Computed values

monoclinic ZrO2, defect pair of aluminum replacing zirconium and fluorine replacing oxygen / HSE06 / complex binding energy ((Al_Zr-F_O)• from Al_Zr× + F_O•, isolated defects minus complex) 0.19 eV / complex binding energy ((Al_Zr-F_O)× from Al_Zr′ + F_O•, isolated defects minus complex) 0.65 eV